metallic silver (Ag) in #225, Re replacing Ag at the coherent twin interface with (111) twin plane / r2SCAN (remark: this method missed its lab check) / Δγ per 1% of sites (dilute random solution estimate) 1.9 mJ/m²